With DFT (r2SCAN), we obtain for Mn2IrCo2CuAl2 (space group #115) a unit cell dimension a of 4.154 Å, a cell parameter along the c axis of 5.880 Å, a calculated density of 8.794 g cm⁻³, a ⟨d_NN⟩ of 2.535 Å and an average distance from Cu to its 8 nearest neighbors of 2.541 Å.
Calculations on the (100) surface of Rb2CdFCl3 (space group Immm) (11.1 Å film) with DFT-LDA yield a calculated minimum direct band gap of 3.229 eV.
Calculations on a neutral titanium-on-tungsten antisite (TiW) (next to 4 Ti and 4 W) in intermetallic Ti3W5 (space group #12) (24-atom simulation cell, W-rich chemical potentials) with hybrid DFT (HSE06) (remark: doubtful: it includes the strain energy of another functional's geometry) yield an E_f of 0.24 eV.
With DFT (PBEsol), we obtain for the intermetallic Cr2Fe (010) surface (space group #69) (9.7 Å thick layer) an electron work function of 4.91 eV.